DFT results

Fr2MnI4Cl2 in I4/mmm
functional: DFT (PBEsol)
bulk modulus: 12 GPa

Ca2SnF8 in C2/m, +2.25% shear deformation between [010] and [001]
functional: HSE06 hybrid DFT
calculated smallest direct gap: 7.080 eV

LaHf2Ni in P4/mmm
functional: DFT (PBEsol)
energy of formation: -0.06 eV/atom

Ti3RuAl3Sn2 in P-62m
functional: OFR2
density of states within about 0.2 eV of the Fermi level: 0.706 states/eV per atom

Mg2HgZnTe4 in P3m1
functional: r2SCAN meta-GGA
energy of formation: -0.70 eV/atom

NbV2C2 in R-3m
functional: HSE06 hybrid DFT
elastic constant C33: 472.8 GPa
elastic constant C44: 110.1 GPa
Poisson's ratio (Hill average): 0.265
longitudinal speed of sound in a polycrystal: 8.311 km/s
transverse speed of sound in a polycrystal: 4.700 km/s
elastic Debye temperature: 702.5 K

Ta3Nb5Au2 in Amm2, at 8 GPa
functional: optB86b-vdW
density of states within about 0.2 eV of the Fermi level: 0.882 states/eV per atom

MoCo3Si4 in R3
functional: HSE06 hybrid DFT
elastic constant C33: 400.7 GPa
elastic constant C44: 106.5 GPa
Poisson's ratio (Hill average): 0.276
longitudinal speed of sound in a polycrystal: 7.323 km/s
transverse speed of sound in a polycrystal: 4.072 km/s
elastic Debye temperature: 595.2 K

GaSiP in R3m
functional: DFT (PBEsol)
lowest optical phonon at the zone centre (negative if imaginary): 70.34 cm⁻¹
mean lattice thermal conductivity at 300 K: 52.40 W/(m K)
lattice thermal conductivity across the c axis at 300 K: 56.95 W/(m K)
lattice thermal conductivity along the c axis at 300 K: 43.29 W/(m K)
mean lattice thermal conductivity at 300 K with a single isotope of each element: 54.65 W/(m K)

Li4Ba3SrP4 in C2/m
functional: DFT-LDA
hole mass (harmonic mean over directions): 0.219 m_e
shear modulus (Hill average): 34.17 GPa
Young's modulus (Hill average): 82.63 GPa
highest zone-centre vibration of the computed cell: 402.0 cm⁻¹
energy of mixing from LiBaP and LiSrP in the P63/mmc structure: 5.743 meV/atom
Poisson's ratio (Hill average): 0.209

Nb3FeRh2 in P4/mmm
functional: r2SCAN meta-GGA
density of states within about 0.2 eV of the Fermi level: 0.786 states/eV per atom
spin polarisation near the Fermi level: 15.27 %
largest spin moment on one atom: 2.026 μB

Rb2HfCl4Br2 in I4/m
functional: r2SCAN meta-GGA
lowest optical phonon at the zone centre (negative if imaginary): 31.12 cm⁻¹

InSH in P-6m2
functional: DFT-LDA
density of states within about 0.2 eV of the Fermi level: 0.323 states/eV per atom
mean Fermi velocity: 5.466 10⁵ m/s

SrCaO4 in C2
functional: PBE0
calculated band gap: 5.81 eV

scandium aluminate (ScAlO3) in P2_1/m, (100) biaxial strain, ε = +3%
functional: r2SCAN meta-GGA
lattice constant a: 5.038 Å
lattice constant b: 3.333 Å
lattice constant c: 7.657 Å
density: 3.272 g/cm³
mean distance to the nearest neighbour: 1.861 Å
shortest distance from O to its first shell of neighbours: 1.762 Å
measured: unstrained ScAlO3 (perovskite, Pnma): density = 4.28 g/cm³

PbMg2H6 in P4/mmm
functional: AFQMC
cohesive energy: 2.225 eV/atom

Gd2ScInO in P4/mmm
functional: DFT (PBEsol)
remark: not the ground state
spin polarisation near the Fermi level: -27.39 %
shear modulus (Hill average): 50.68 GPa
Young's modulus (Hill average): 127.7 GPa
elastic constant C11: 166.1 GPa
elastic constant C12: 26.42 GPa
elastic constant C13: 64.56 GPa

Hf2N2Se in P63/mmc
functional: PET-OMAD-S (machine-learned potential)
remark: without LO-TO splitting
top optical phonon: 615 cm-1

Ba2ZnIn in P4/mmm
functional: DFT (PBEsol)
remark: without LO-TO splitting
top optical phonon: 104 cm-1

Zn3Ag in P-6m2
functional: DFT (PBEsol)
phonon-limited resistivity at 300 K: 6.0 μΩ cm

CsAgO2 in C2/c
functional: DFT (PBEsol)
remark: doubtful
hole mass (harmonic mean over directions): 2.824 m_e

scandium niobate (ScNbO4) in C2/c
functional: rSCAN
remark: doubtful: it includes the strain energy of another functional's geometry
energy of formation: -3.40 eV/atom

Ti4C2SSe in P-6m2
functional: HSE06 hybrid DFT
bulk modulus: 190 GPa

FeIr2Cd3 in P4/mmm, using the FeIr2Al3 cell parameters
functional: DFT (PBEsol)
density of states within about 0.2 eV of the Fermi level: 0.586 states/eV per atom
spin polarisation near the Fermi level: -51.34 %
largest spin moment on one atom: 2.180 μB